First-principles data

Within r2SCAN+D4, germanium difluoride in Pnma, No. 62 (anion: F) is found to have a hydrolysis reaction energy ΔE for HF generation of 0.02 eV per H₂O.
Within r2SCAN+rVV10, Hf$_3$TiGe$_7$TcF$_{32}$ in Cm, No. 8 (anion: F) is found to have a hydrolysis reaction energy ΔE for HF generation of 0.05 eV per H₂O.